Calculated properties

wurtzite aluminum nitride, Mn_Al center, charge -1, spin 5/2, about C3v symmetry, nucleus: Al with 4 N at 1.89 Å, 4.99 Å from the atom with the most spin by PBEsol on HSE06 geometries -> ²⁷Al nuclear quadrupole coupling constant (NQCC) 0.57 MHz, spin-up minus spin-down electron count in the atom's Voronoi cell 0.004 electrons
theta-aluminum oxide, H_i–F_O center, charge +1, spin 1/2, on the O site with 3 Al at a mean 1.83 Å, about C1 symmetry, nucleus: Al with 3 O at 1.73 to 1.77 Å, 1 F at 1.86 Å and 1 H at 1.98 Å, 1.98 Å from the atom with the most spin by DFT-HSE06 (remark: this charge is never the stable one) -> ²⁷Al nuclear quadrupole coupling constant (NQCC) 14.0 MHz, asymmetry parameter η 0.27, spin-up minus spin-down electron count in the atom's Voronoi cell 0.046 electrons, s contribution to the site's PAW-sphere spin magnetisation 0.006 electrons, local p-channel spin population (PAW-sphere projection) 0.020 electrons, atomic d spin population ρ_d (PAW sphere) 0.014 electrons